Calculated properties

At the HSE06+BSE level, tribarium tungstate (Ba3WO6) in Fm-3m shows a binding energy Eb of the lowest-energy direct exciton of 0.973 eV, a lowest dipole-allowed exciton energy of 3.517 eV and an index of refraction at 589 nm (excitons included) of 2.159.
According to HISS, CrSbZr in Pnma has a maximum local spin moment of 3.937 μB.
According to PET-OMat-S (machine-learned potential), FeMn in Pm-3m (remark: without LO-TO splitting) has a highest Γ-point phonon frequency of 260 1/cm.
According to r2SCAN meta-GGA, O30Ti7W6 in P3 has a lowest zone-centre optic mode frequency (negative when imaginary) of 42.53 1/cm.
According to HSE06 hybrid DFT, Ga6MnNi5 in Immm ((001)-plane biaxial strain: +1%) (remark: not the ground state; doubtful: it relaxed to a cell whose proportions differ from the given one's by over 8%) has a computed band gap of 0.00 eV.
At the r2SCAN meta-GGA level, AuBiCs2 in Cmcm ((100) biaxial strain, ε∥ = +3%, ε⊥ = 0) shows an energy difference ΔE with respect to the unstrained lattice of 7.437 meV atom⁻¹ and a mean in-plane normal stress in the tension-positive convention of 0.865 GPa.
At the HSE06+D3 level, PtS3Se3Sn2 in P3m1 shows a cell length a of 3.687 angstrom, a c lattice constant of 17.75 angstrom, a theoretical density of 6.087 g/cm³, a mean nearest-neighbour distance of 2.548 angstrom, a distance from platinum to the closest atom in its first coordination shell of 2.421 angstrom and a longest Pt bond length in the first coordination shell of 2.480 angstrom.
At the HSE06 hybrid DFT level, ordered GaSc0.5Al1.5N2P in Cm ((001)-plane biaxial strain: -1%) shows a longest Sc bond length in the first coordination shell of 2.141 angstrom and a lattice strain perpendicular to the (001) planes of 0.667 %.
At the DFT (PBEsol) level, potassium lead tribromide (KPbBr3) in Pnma shows an orientationally averaged effective hole mass (harmonic average) of 1.846 m₀.
At the DFT (PBEsol) level, GaNi2Y in P63/mmc ((0001)-plane biaxial strain: -1.5%) shows a mean density of states in a window of roughly ±0.2 eV centred on EF of 0.564 states/eV per atom, an energy difference ΔE with respect to the unstrained lattice of 6.482 meV atom⁻¹ and a mean in-plane normal stress in the tension-positive convention of -4.135 GPa.
According to rev-vdW-DF2, CuNiRu in Imm2 (P = 2.5 GPa) has a volume per atom of 12.1 Å3/atom.
According to DFT-LDA, Cu4P3Se4 in P-1 has a computed minimum direct energy gap of 1.007 eV.